We ran r²SCAN+rVV10//rev-vdW-DF2 on C2H4 adsorbed on Si-terminated MnP-type RhSi(011) (axes b < a < c) (remark: the same calculation in rev-vdW-DF2 missed its lab check on binding energies) and found that its ΔG of adsorption at 200 °C and a pressure of 10 Pa, harmonic adsorbate model is 0.08 eV, its ΔG of adsorption at 300 °C and a pressure of 10 Pa, harmonic adsorbate model is 0.34 eV and its ΔG of adsorption at 400 °C and a pressure of 10 Pa, harmonic adsorbate model is 0.59 eV.